Computed values

Calculations on Si (Fd-3m) (in compression along [111], other stresses relaxed) with r²SCAN yield a change in volume when compressed to 12% strain of -7.6 %, a change in volume when compressed to 14% strain of -8.9 %, a change in volume when compressed to 16% strain of -10.3 %, a change in volume when compressed to 18% strain of -11.6 %, a change in volume when compressed to 19.4% strain of -12.4 % and a change in volume when compressed to 20% strain of -12.8 %.

With r²SCAN, we obtain for PtAl2 (Fm-3m) (fluorite structure, uniaxial tension along [111], all other stress components relaxed) (remark: past the first instability in r2SCAN) a volumetric strain at a tensile strain of 32.5% of 10.3 %, a volumetric strain at a tensile strain of 35% of 11.9 % and a volumetric strain at a tensile strain of 37.5% of 13.5 %.

Calculations on Ir (Fm-3m) (stretched along [100], otherwise unconstrained) with r²SCAN (remark: past the first instability in r2SCAN) yield a volumetric strain at a tensile strain of 12.5% of 6.3 %, a volumetric strain at a tensile strain of 15% of 7.6 %, a volumetric strain at a tensile strain of 17.5% of 8.7 %, a volumetric strain at a tensile strain of 20% of 10.0 %, a volumetric strain at a tensile strain of 22.5% of 11.3 % and a volumetric strain at a tensile strain of 25% of 12.5 %.

Calculations on GaN (P6_3mc) (B4 structure, tensile axis ∥ [0001], uniaxial stress state) with r²SCAN yield a volumetric strain at a tensile strain of 13.4% of 10.5 %, a volumetric strain at a tensile strain of 15% of 12.3 % and a volumetric strain at a tensile strain of 17.5% of 15.6 %.

Calculations on GaP (F-43m) (in tension along [110], other stresses relaxed) with r²SCAN yield a volumetric strain at a tensile strain of 1% of 0.6 %, a volumetric strain at a tensile strain of 2.5% of 1.4 %, a volumetric strain at a tensile strain of 5% of 2.7 %, a volumetric strain at a tensile strain of 7.5% of 3.9 %, a volumetric strain at a tensile strain of 10% of 5.2 % and a volumetric strain at a tensile strain of 12.5% of 6.2 %.

Calculations on an ordered alloy with Si on 1 of 8 Ge sites in Ge (Fd-3m) (neutral Ge7Si cell of symmetry P-43m, in tension along [111], other stresses relaxed) with r²SCAN yield a volumetric strain at a tensile strain of 1% of 0.7 %, a volumetric strain at a tensile strain of 2.5% of 1.9 %, a volumetric strain at a tensile strain of 5% of 3.9 %, a volumetric strain at a tensile strain of 7.5% of 5.9 %, a volumetric strain at a tensile strain of 10% of 7.9 % and a volumetric strain at a tensile strain of 12.5% of 10.3 %.

Calculations on RuAl (Pm-3m) (under a constant hydrostatic pressure of 8 GPa, in tension along [100], other stresses relaxed, stress and strain counted from the hydrostatic state) with r²SCAN yield a volumetric strain at a tensile strain of 1% of 0.4 %, a volumetric strain at a tensile strain of 2.5% of 0.9 %, a volumetric strain at a tensile strain of 5% of 1.8 %, a volumetric strain at a tensile strain of 7.5% of 2.8 %, a volumetric strain at a tensile strain of 10% of 3.8 % and a volumetric strain at a tensile strain of 12.5% of 4.8 %.

Calculations on TiSi2 (Fddd) (C54 structure, axes b < a < c, in shear on (001) along [110], other stresses relaxed) with r²SCAN yield a shear-induced dilatation at 1.4% shear strain of 0.0 %, a shear-induced dilatation at 3.5% shear strain of 0.0 %, a shear-induced dilatation at 7% shear strain of 0.0 %, a shear-induced dilatation at 10.5% shear strain of 0.0 %, a shear-induced dilatation at 14% shear strain of 0.1 % and a shear-induced dilatation at 17.5% shear strain of 0.2 %.